{"formula": "manganese atom replacing rhodium at the Σ3 [1-10](112) symmetric tilt grain boundary in RhAl of CsCl type", "case": "A = 0.87 nm² per solute", "xc": "DFT (PBEsol)", "remark": "not checked against measurements", "ΔE_seg for the lowest-energy segregation site, bulk RhAl substitutional reference (negative = attractive) [eV]": 0.43}